Au2AsPO8 (P-4)
functional: MACE-MPA-0 (machine-learned potential)
ΔH_f: -1.09 eV per atom

Hf3NiGe2 (hafnium nickel germanide) (Pnma)
functional: HSE
remark: doubtful: it includes the strain energy of another functional's geometry
ΔH_f: -0.73 eV per atom

MgCoAs (magnesium cobalt arsenide) (Pnma)
functional: MACE-MPA-0 (machine-learned potential)
ΔH_f: -0.40 eV per atom

Bi2Sb2STe5 (P2/m)
functional: r2SCAN+D3(BJ)
ΔH_f: -0.22 eV per atom

Al4YLaCa2Si4 (C2/m)
functional: BEEF-vdW
remark: doubtful: it includes the strain energy of another functional's geometry
ΔH_f: -0.45 eV per atom

CuIn2Sb2 (copper indium antimonide) (P2_1/c)
functional: GGA-PBEsol
ΔH_f: 0.02 eV per atom

Sc6As4TeS (C2/m)
functional: DFT-LDA
ΔH_f: -1.60 eV per atom

GaIn5As2Sb4 (Cm)
functional: GGA-PBEsol
ΔH_f: -0.10 eV per atom

BaCaMn4Bi4 intermetallic (Pm)
functional: SevenNet-l3i5 (machine-learned potential)
remark: not the ground state; doubtful: it relaxed to a cell whose proportions differ from the given one's by over 8%
ΔH_f: -0.09 eV per atom

Na5InO4 (sodium indium oxide) (Pmmn)
functional: r2SCAN+D4
ΔH_f: -1.58 eV per atom

TiNbMo intermetallic (P3m1)
functional: OFR2
remark: doubtful: it includes the strain energy of another functional's geometry
ΔH_f: -0.08 eV per atom

InGa3Al8As12 (indium gallium aluminum arsenide) (Cm)
functional: HSE
remark: doubtful: it includes the strain energy of another functional's geometry
ΔH_f: -0.57 eV per atom